DFT results

r²SCAN with half a core hole predicts that an O atom (of a hydroxyl; neighbours Ga at 1.85 Å (which has 4 O), Ga at 1.88 Å (4 O); H at 1.028 Å; 1.03 Å from the defect) at interstitial H (charge +1; as a hydroxyl; nearest metals Ga at 2.4 Å, Ga at 2.5 Å, Ga at 2.5 Å, Zn at 2.6 Å and Zn at 2.7 Å) in a-Ga-Zn-O (cation ratio Ga:Zn = 1:1) (broadening of 1 eV, energy axis shifted so the ZnO peak matches experiment) (remark: not checked against measurements; a learned potential made the glass) has a X-ray absorption cross-section σ at O K-edge peak 1 of 2 of 0.90 Mb and a maximum cross-section σ_max of O K-edge absorption peak 2 of 2 of 1.85 Mb. LAK with a full core hole on r²SCAN geometries gives an O atom (of a hydroxyl; neighbours In at 2.10 Å (which has 6 O), In at 2.12 Å (6 O); H at 0.982 Å; 0.98 Å from the defect) at interstitial H (charge +1; as a hydroxyl; nearest metals In at 2.5 Å, In at 2.5 Å, In at 2.6 Å, In at 2.9 Å and Ga at 3.0 Å) in amorphous In-Ga oxide (In:Ga = 2:1) (1 eV broadening, energy scale calibrated to ZnO's measured peak) (remark: not checked against measurements; a learned potential made the glass) a X-ray absorption cross-section σ at O K-edge peak 1 of 3 of 1.10 Mb, a maximum cross-section σ_max of O K-edge absorption peak 2 of 3 of 0.75 Mb and an O K-edge XANES peak cross-section (peak 3 of 3) of 0.36 Mb.